NiTi4O20P4 (space group #14) was studied in r2SCAN+U, where its minimum P–O interatomic distance equals 1.52 Å, its minimum Ti–O interatomic distance equals 1.76 Å and its minimum Ni–O interatomic distance equals 1.98 Å.

Within r2SCAN+rVV10, CeCa2Tl3S6 (space group #12) is found to have a minimum Ce–S interatomic distance of 2.72 Å, a minimum Ca–S interatomic distance of 2.83 Å and a minimum Tl–S interatomic distance of 3.10 Å.

Within DFT (r2SCAN), ZnCu3Nb2 (space group #194) is found to have a distance between nearest copper atoms of 2.42 Å, a minimum Cu–Zn interatomic distance of 2.45 Å and a minimum Nb–Cu interatomic distance of 2.83 Å.

Within r2SCAN+rVV10, C5H12CuN2O4 (space group #2) is found to have a minimum H–C interatomic distance of 1.09 Å, a minimum N–O interatomic distance of 1.23 Å, a minimum C–O interatomic distance of 1.42 Å, a minimum N–C interatomic distance of 1.47 Å and a minimum Cu–O interatomic distance of 1.92 Å.

LiFrI2 (space group #129) was studied in r2SCAN+rVV10, where its minimum Li–I interatomic distance equals 2.70 Å and its minimum Fr–I interatomic distance equals 3.86 Å.

Ir4ScY (space group #216) was studied in DFT (r2SCAN), where its distance between nearest iridium atoms equals 2.63 Å, its minimum Sc–Ir interatomic distance equals 3.09 Å and its minimum Y–Ir interatomic distance equals 3.09 Å.

Within r2SCAN+rVV10, LaTl5Br8 (space group #82) is found to have a minimum La–Br interatomic distance of 3.05 Å and a minimum Tl–Br interatomic distance of 3.22 Å.

Within DFT (r2SCAN), RhMn2Se4 (space group #12) is found to have a minimum Mn–Se interatomic distance of 2.49 Å and a minimum Rh–Se interatomic distance of 2.52 Å.

Within r2SCAN+U, RaFe2(P2O7)2 (space group P-1) is found to have a minimum P–O interatomic distance of 1.50 Å, a minimum Fe–O interatomic distance of 1.96 Å and a minimum Ra–O interatomic distance of 2.83 Å.

La3HfSb5 (space group P63/mcm) was studied in r2SCAN+rVV10, where its minimum Hf–Sb interatomic distance equals 2.93 Å, its distance between nearest antimony atoms equals 3.18 Å and its minimum La–Sb interatomic distance equals 3.25 Å.

Within DFT (r2SCAN), Pd9VHf2 (space group #123) is found to have a distance between nearest palladium atoms of 2.77 Å, a minimum V–Pd interatomic distance of 2.77 Å and a minimum Hf–Pd interatomic distance of 2.78 Å.

Within r2SCAN+rVV10, Cd2EuI6 (space group #166) is found to have a minimum Cd–I interatomic distance of 3.02 Å and a minimum Eu–I interatomic distance of 3.19 Å.

RuIr7 (space group Fm-3m) was studied in DFT (r2SCAN), where its distance between nearest iridium atoms equals 2.71 Å and its minimum Ru–Ir interatomic distance equals 2.71 Å.

Within r2SCAN+rVV10, Tc2Cs5N6 (space group #15) is found to have a minimum Tc–N interatomic distance of 1.75 Å and a minimum Cs–N interatomic distance of 2.99 Å.

Within DFT (r2SCAN), LiRbSO4 (space group #14) is found to have a minimum S–O interatomic distance of 1.47 Å, a minimum Li–O interatomic distance of 1.91 Å and a minimum Rb–O interatomic distance of 2.88 Å.

AuAgPdY (space group #216) was studied in DFT (r2SCAN), where its minimum Pd–Ag interatomic distance equals 2.93 Å, its minimum Y–Au interatomic distance equals 2.93 Å and its minimum Y–Pd interatomic distance equals 2.93 Å.

Within DFT (r2SCAN), Hf4AuC2Bi (space group #187) is found to have a minimum Hf–C interatomic distance of 2.28 Å, a minimum Hf–Au interatomic distance of 2.93 Å and a minimum Hf–Bi interatomic distance of 3.09 Å.

Ga2In2Ag5 (space group #12) was studied in DFT (r2SCAN), where its minimum Ag–Ga interatomic distance equals 2.70 Å, its minimum Ag–In interatomic distance equals 2.84 Å and its distance between nearest silver atoms equals 2.85 Å.

In3Rh (space group #63) was studied in DFT (r2SCAN), where its minimum Rh–In interatomic distance equals 2.75 Å.

Bi2Sr6AsS (space group #14) was studied in r2SCAN+rVV10, where its minimum Sr–S interatomic distance equals 2.95 Å, its minimum Sr–As interatomic distance equals 2.98 Å and its minimum Sr–Bi interatomic distance equals 3.37 Å.

K4I3Cl (space group #65) was studied in r2SCAN+rVV10, where its minimum K–Cl interatomic distance equals 3.26 Å and its minimum K–I interatomic distance equals 3.42 Å.

Nb18P3O50 (space group #1) was studied in DFT (r2SCAN), where its minimum P–O interatomic distance equals 1.52 Å and its minimum Nb–O interatomic distance equals 1.78 Å.

Zn11Gd3 (space group #71) was studied in DFT (r2SCAN), where its distance between nearest zinc atoms equals 2.49 Å and its minimum Gd–Zn interatomic distance equals 3.03 Å.

Within DFT (r2SCAN), LaHfPd4Al2 (space group P-6m2) is found to have a minimum Pd–Al interatomic distance of 2.59 Å, a minimum Hf–Pd interatomic distance of 2.78 Å and a minimum La–Pd interatomic distance of 3.09 Å.

Within DFT (r2SCAN), Zn2Co2Mo (space group #65) is found to have a minimum Co–Zn interatomic distance of 2.52 Å and a minimum Mo–Co interatomic distance of 2.59 Å.

Within DFT (r2SCAN), Pt4B (space group #68) is found to have a minimum Pt–B interatomic distance of 2.02 Å.

Within r2SCAN+rVV10, Na2Sc2ThTe6 (space group C2/m) is found to have a minimum Sc–Te interatomic distance of 2.95 Å, a minimum Th–Te interatomic distance of 3.11 Å and a minimum Na–Te interatomic distance of 3.16 Å.

Within DFT (r2SCAN), Ga3AgSc2 (space group #25) is found to have a distance between nearest gallium atoms of 2.51 Å, a minimum Ag–Ga interatomic distance of 2.53 Å and a minimum Sc–Ga interatomic distance of 2.94 Å.

Within DFT (r2SCAN), Co2SiP (space group #14) is found to have a minimum Co–P interatomic distance of 2.18 Å and a minimum Co–Si interatomic distance of 2.25 Å.

Within DFT (r2SCAN), Pd4Ca3Sb4 (space group #71) is found to have a minimum Pd–Sb interatomic distance of 2.69 Å and a minimum Ca–Sb interatomic distance of 3.16 Å.

Pd2LiK3O6 (space group #12) was studied in DFT (r2SCAN), where its minimum Pd–O interatomic distance equals 2.04 Å, its minimum Li–O interatomic distance equals 2.14 Å and its minimum K–O interatomic distance equals 2.58 Å.

Within DFT (r2SCAN), Cu2AgGa8 (space group C2/m) is found to have a minimum Cu–Ga interatomic distance of 2.43 Å and a minimum Cu–Ag interatomic distance of 2.61 Å.